Simulation summary

At the r2SCAN+rVV10 level, a surface Al atom (bonded to 3 O, H and Cl; 1.9 Å below the adsorbate-free surface's top heavy atom) beside the adsorbed product of the step O-H* + SiH2(NEt2)2 → O-SiH2(NEt2)* + HNEt2 on chlorinated α-Al2O3(0001), with 5.1 terminal Cl and 5.1 bridging OH per nm² (coverage 0.73 per nm²) (remark: the product may have lower forms) shows a min. Al-O bond distance of 1.74 Å, a maximum bond distance r_max(Al–O) of 1.91 Å, a bond distance R(Al–H) of 1.76 Å and a bond distance R(Al–Cl) of 2.16 Å.